| Crystal | System | Functional | Remark | Result |
|---|---|---|---|---|
| amorphous InGaZnO4 with 6.9 OH per nm² | reaction O-In(acac)2* + H2O → O-In(OH)(acac)* + Hacac (co-reactant's ligand exchange; following O-H* + In(acac)3 → O-In(acac)2* + Hacac; the grafted In is bonded to two O of the surface), 1.16 nm² cell | ωB97M-V//r²SCAN+rVV10 | r2SCAN+rVV10 missed its lab check on barriers; a higher saddle may lie on the way; one patch of a glass that a learned potential made; the path ends above the lowest product, and the step's own rise may be far lower | overall reaction barrier, maximum energy rise from any state to a subsequent state, including product desorption 2.25 eV |
| β-Si<sub>3</sub>N<sub>4</sub> | vacancy on the N sublattice complexed with P replacing Si, N sublattice position coordinated by 3 Si atoms, mean separation 1.74 Å, total spin magnetization 0 μB (charge state -2), 1 μB (charge state -3) | HISS | it has rearranged away from the named sites; this method missed its lab check | (-2/-3) thermodynamic transition level above the valence band edge 4.50 eV; (-2/-3) thermodynamic transition level below the conduction band edge 2.12 eV |